First-principles data

Compound  Symmetry  Theory  E_VBM − E_VBM(opposite spin) [eV]  Opposite-spin CBM relative to the overall CBM [eV]
CuSeO₄·5H₂O  P1̄  r²SCAN+U+rVV10  0.30  1.38
BaSrYWO₆  P2  r²SCAN+U  2.32  0.43
K5NaCe2(SO4)6  C2/m  r²SCAN+U  2.09  0.89
Cs₂LiNiF₆  C2/m  r²SCAN+U  0.88  1.39
CuMnGaO4  P4122  r²SCAN+U  0.35  1.26
VOF  Ama2  r²SCAN+U  2.42  1.41
Ba₂Mn₂TiSi₂O₉(PO₄)  P1̄  r²SCAN+U  0.00  2.18
UHSeS  R3m  r²SCAN+rVV10  0.79  0.68